crystal; symmetry; functional; longitudinal elastic constant cl (input to AMSET) [GPa]
Rb2Mg2S3; C2/m; strained cells' stresses (r2SCAN); 49